DFT results

Compound & Symmetry & Case & lab value & Method & Computed VBM–CBM gap [eV] \\
\hline
ZnHgSn2O6 & R3, No. 146 & - & - & GW (G₀W₀@r²SCAN) & 1.97 \\
Al3BN3P & P3m1, No. 156 & on the lattice of Ga3BN3P & - & TM & 1.19 \\
Cd6Se3STe2 & C2, No. 5 & - & - & LDA & 0.21 \\
Sc3AuZn3Si2 & P-62m, No. 189 & - & - & r²SCAN+SOC & 0.00 \\
CuGaSe2 (copper gallium selenide) & P4_2/m, No. 84 & - & CuGaSe2 (I-42d): band gap 1.68 eV (bulk) & r²SCAN+rVV10 & 1.88 \\
SrSc3Zn2 & P4/mmm, No. 123 & - & - & HSE & 0.00 \\
YGa4BN6 & P3m1, No. 156 & - & - & HSE & 2.75 \\
Al3BiSb2O6 & C2/m, No. 12 & - & - & r²SCAN & 0.00 \\
AuCu4Pd & F-43m & - & - & GGA-PBEsol & 0.00 \\
Fr2AsOCl4F & I4mm, No. 107 & - & - & r²SCAN+SOC & 2.32 \\
Zr2N & P4_2/mnm, No. 136 & on the lattice of Ti2N & - & HSE & 0.00 \\
Li2CdI4 & I-42m & - & - & HSE & 4.10 \\
KGaSnS4 & I-4, No. 82 & - & KGaSnS4 (cubic, Pa-3): band gap 2.1 eV & HSE & 3.54 \\
Ge5Sn & Imm2, No. 44 & - & - & rev-vdW-DF2 & 0.00 \\
LiAlCl4 (lithium aluminum chloride) & I-4, No. 82 & - & - & HSE & 7.20 \\
SrCr2F6 & P-31m, No. 162 & - & - & r²SCAN+rVV10 & 0.00 \\